First-principles data

tetragonal LaAuAl₃(100) (space group I4mm, no. 107), 8.8 Å film by DFT (PBE) => work function φ 4.02 eV
NbWTe₂S₂, 2D sheet by WC (remark: doubtful) => N(E) within ~0.4 eV of E_F 0.499 states/eV per atom
rhombohedral Na₂ClBr(112̄0) (space group R3̄m, no. 166), 4.0 Å film by DFT (r2SCAN) => specific surface energy 0.30 J/m^2
SrPdCdGa2 (space group P4/nmm), (110) surface, 6.6 Å film by PET-OMAD-S (machine-learned potential) => specific surface energy 0.84 J/m^2
WSTe (space group P-3m1), sheet, 3 layers by HSE06@PBE (remark: doubtful) => electron affinity 4.42 eV
rhombohedral PbSnI₄ (space group R3̄m, no. 166) by PET-OMat-S+D3(BJ) (machine-learned potential) => compression modulus 13 GPa
face-centered cubic ruthenium metal by DFT (PBE) => N(E) within ~0.4 eV of E_F 1.082 states/eV per atom
cubic CaMg₇Si₄ (space group P4̄3m, no. 215), point defect Al_{Mg} (site 1 of 3), 1 in 14 by DFT (PBE) => lattice constant a 6.444 angstrom, average distance from the impurity site to the 4 nearest atoms 2.680 angstrom, ΔV/V (per-atom volumes) -1.024 %